First-principles data

Task: estimate the r2SCAN+U shifted to the HSE06 gap result for Ni5Te2O12 in C2, No. 5.
Answer: RI (long-wavelength limit) 2.24, electronic part of the relative permittivity (ε_el) 5.03, 589 nm refractive index 2.49, long-wavelength birefringence 0.147, Δn(589 nm) 0.212 and photon energy at which the direct absorption coefficient reaches 1 μm⁻¹ 1.81 eV

Q: What does DFT-r2SCAN give for Hf3ZrN4 in Pm-3m?
A: The nearest-neighbour Hf–N distance is 2.27 Å and the nearest-neighbour Zr–N distance is 2.27 Å.

Q: What does DFT-r2SCAN give for Au2Cu4Pt in I4/mmm, No. 139?
A: The abs. cross section per particle volume (small sphere in water, 400–700 nm) is 22 μm²/μm³ and the abs. cross section per particle volume (small sphere in water, 700–1350 nm) is 4.5 μm²/μm³.

Task: estimate the r2SCAN shifted to the HSE06 gap + SOC result for Bi2Ca4S in I4/mmm, No. 139.
Answer: RI (long-wavelength limit) 3.29, electronic part of the relative permittivity (ε_el) 10.8, 589 nm refractive index 3.61, long-wavelength birefringence 0.265, Δn(589 nm) 0.166 and photon energy at which the direct absorption coefficient reaches 1 μm⁻¹ 0.84 eV

Task: estimate the DFT-r2SCAN result for Zr4Sr4O11 in Pm, No. 6.
Answer: bulk/shear modulus ratio 1.74, P-wave velocity V_P 6.81 km s⁻¹, transverse acoustic velocity 3.88 km s⁻¹, average speed of sound 4.32 km s⁻¹, θ_D 525 K and minimum lattice contribution to the thermal conductivity 1.4 W m⁻¹ K⁻¹

Q: What does r2SCAN+rVV10 give for C7H4O2SZn in C2/c, No. 15?
A: The size of the S NMR quadrupolar coupling C_Q is 31.1 MHz and the highest NQR transition frequency for S is 16.1 MHz.

Q: What does DFT-r2SCAN give for NiAgCa2N2 in Pmmm, No. 47?
A: The (ρλ)_max (worst transport axis) is 521 ×10⁻¹⁶ Ω m².

Q: What does DFT-r2SCAN give for CaYAu2 in P4/mmm?
A: The formation enthalpy is -0.9 eV atom⁻¹.

Task: estimate the r2SCAN+rVV10 result for NpAgSrTe3 in P2_1/m, No. 11.
Answer: average Ag Bader charge 0.03 e, average Sr Bader charge 1.50 e, average Np Bader charge 1.65 e and average Te Bader charge -1.06 e

Q: What does r2SCAN shifted to the HSE06 gap give for CdCe2N2Se2 in P4_2/nmc, No. 137?
A: The n_o(589 nm) is 3.86 and the n_c(589 nm) is 3.60.

Q: What does DFT-r2SCAN give for Zn5AuAg6 in Immm, No. 71?
A: The average Ag Bader charge is -0.19 e, the average Au Bader charge is -0.53 e and the average Zn Bader charge is 0.33 e.

Task: estimate the DFT-r2SCAN result for Ir2VTa in P4/mmm, No. 123.
Answer: average volume per atom 15 Å³/atom